DFT results

compound, space group, case, theory, remark, result
ordered Hf0.5Ti0.5C, P4/mmm, -, r²SCAN+rVV10, -, density of states N(E) averaged over approximately EF ± 0.4 eV 0.136 states/eV per atom
ordered Mo0.5W0.5N, P3m1, "m/n superlattice, m = 4, n = 4", PBEsol, -, density of states N(E) averaged over approximately EF ± 0.4 eV 0.378 states/eV per atom
HfTiMo2CN3, P3m1, "m/n superlattice, m = 1, n = 1", r2SCAN, doubtful, density of states N(E) averaged over approximately EF ± 0.4 eV 0.620 states/eV per atom
TiMo2RuCN, Imm2, 1 + 1 superlattice, LAK, -, density of states N(E) averaged over approximately EF ± 0.4 eV 0.492 states/eV per atom
NbWRe2P4, Pmm2, 2 + 2 superlattice, revPBE, -, density of states N(E) averaged over approximately EF ± 0.4 eV 0.492 states/eV per atom
TaNbCN, Pmm2, "m/n superlattice, m = 1, n = 1", r²SCAN+SOC, -, density of states N(E) averaged over approximately EF ± 0.4 eV 0.511 states/eV per atom
D022 NbGa3, -, -, PBEsol, -, density of states N(E) averaged over approximately EF ± 0.4 eV 0.211 states/eV per atom
SnSTe, P3m1, -, PBE+D3(BJ), -, density of states N(E) averaged over approximately EF ± 0.4 eV 0.417 states/eV per atom
ordered RhSi0.5Ge0.5, P21/c, "m/n superlattice, m = 2, n = 2", RPBE, -, density of states N(E) averaged over approximately EF ± 0.4 eV 0.410 states/eV per atom
TaVNb2As2P2, Pmm2, "m/n superlattice, m = 1, n = 1", PBEsol, -, density of states N(E) averaged over approximately EF ± 0.4 eV 0.310 states/eV per atom
NbWS4, P-6m2, -, vdW-DF-cx, doubtful, density of states N(E) averaged over approximately EF ± 0.4 eV 0.360 states/eV per atom
ordered TiTa0.5Nb0.5Ru2, P4/mmm, "m/n superlattice, m = 2, n = 2", PBE, -, density of states N(E) averaged over approximately EF ± 0.4 eV 0.712 states/eV per atom
LiAg intermetallic, R-3m, "m/n superlattice, m = 1, n = 1", PBE, -, "density of states N(E) averaged over approximately EF ± 0.4 eV 0.327 states/eV per atom; orientationally averaged unscreened plasma frequency 7.710 eV; ħω_p,ab 8.148 eV; bare c-axis plasma frequency ωp,c 6.748 eV; direction-averaged resistivity scaling figure of merit (ρ0λ) 9.182 10⁻¹⁶ Ω m²; basal-plane ρλ 8.440 10⁻¹⁶ Ω m²"
ordered Ta0.5Nb0.5Se0.5S0.5Te, P3m1, "m/n superlattice, m = 1, n = 1", rVV10, "doubtful: the average over energy may be far from the value at the Fermi level itself, and can even change the other way", density of states N(E) averaged over approximately EF ± 0.4 eV 0.732 states/eV per atom
ordered MnAs0.5P0.5, Pmc21, "m/n superlattice, m = 3, n = 3", WC, -, density of states N(E) averaged over approximately EF ± 0.4 eV 0.668 states/eV per atom; spin polarization near the Fermi level -35.26 %; maximum local spin moment 1.766 μ_B
ordered Ta0.5Nb0.5N, P-6m2, -, SCAN, -, density of states N(E) averaged over approximately EF ± 0.4 eV 0.078 states/eV per atom
Au2CuIn intermetallic, Pmmm, -, PBE, -, density of states N(E) averaged over approximately EF ± 0.4 eV 0.300 states/eV per atom
silver subfluoride (Ag2F), -, -, PBE, -, density of states N(E) averaged over approximately EF ± 0.4 eV 0.122 states/eV per atom
FeCoPdNi intermetallic, Pmmm, -, PBEsol, -, density of states N(E) averaged over approximately EF ± 0.4 eV 0.812 states/eV per atom; spin polarization near the Fermi level -55.84 %; maximum local spin moment 2.849 μ_B
NbMoSe2S2, P3m1, 2 + 2 superlattice, LDA, doubtful, density of states N(E) averaged over approximately EF ± 0.4 eV 0.386 states/eV per atom
MoTaSe2S2, P3m1, "m/n superlattice, m = 4, n = 4", rev-vdW-DF2, doubtful, density of states N(E) averaged over approximately EF ± 0.4 eV 0.368 states/eV per atom
hcp Pd, P63/mmc, -, PBEsol, doubtful, density of states N(E) averaged over approximately EF ± 0.4 eV 1.724 states/eV per atom
fcc Pb, -, -, PBEsol, doubtful, density of states N(E) averaged over approximately EF ± 0.4 eV 0.502 states/eV per atom
ordered Hf0.5Zr0.5H2, R-3m, -, LDA, -, density of states N(E) averaged over approximately EF ± 0.4 eV 0.298 states/eV per atom